1. CdLiNaO2 (P3m1), (11-20) in-plane biaxial strain of -3%: r2SCAN lowest q = 0 optical phonon frequency ν_opt (minus sign if imaginary) 123.0 cm-1, relative permittivity ε_r (electronic contribution, averaged over directions) 3.863, long-wavelength index of refraction (isotropic average) 1.965
2. AuCuCs2Br6 (I4/mmm): HSE06 heat of formation -1.1 eV/atom